CuTe contact on Si(111) by DFT (r2SCAN) -> interface energy 0.62 J/m²
Pt contact on ZnO(0001) by DFT (r2SCAN) -> interface energy 1.40 J/m²
Ti on BP(110) by DFT (r2SCAN) -> interface energy -0.20 J/m²
NiGe on c-BN(001) by DFT (r2SCAN) -> interface energy 4.47 J/m²
TiZn3 contact on AlN(000-1) by DFT (r2SCAN) -> interface energy 1.74 J/m²
YPd3 on Ge(001) by DFT (r2SCAN) -> interface energy 0.15 J/m²
YIn3 contact on 4H-SiC(0001) by DFT (r2SCAN) -> interface energy 1.33 J/m²
RhSi contact on AlGaAs2(001) by DFT (r2SCAN) -> interface energy 1.26 J/m²